1. α-cristobalite SiO2(101) with 4.9 Q³ silanols per nm², reaction O-[C3H9Si]* + MoO2Cl2 → O-MoOCl2(O[C3H9Si])* at a full inhibitor layer of (dimethylamino)trimethylsilane (bound by SiMe3(NMe2) + H* → SiC3H9* + C2H7N; 2.5 per nm²), less one molecule per cell,, 1.63 nm² cell, gas at 10 Pa: transition-state theory on ωB97M-V//r2SCAN+rVV10 (remark: not checked against measurements; the product can fall back, so it assumes a further step that takes 1 s; with estimated vibrations) log10 of the net turnover frequency in s⁻¹ at 250 °C, neglecting competing reactions -15.4, log10 of the net turnover frequency in s⁻¹ at 400 °C, neglecting competing reactions -12.2, log10 of the net turnover frequency in s⁻¹ at 550 °C, neglecting competing reactions -11.5